monoclinic MgAs4 (P2_1/c) | HSE06 | average nearest-neighbor distance around As (CN = 2) 2.420 Å
Sr2Ca2Zn2BiAs3 (Cm) | r2SCAN | average nearest-neighbor distance around As (CN = 2) 2.636 Å | average nearest-neighbor distance around Bi (CN = 2) 2.726 Å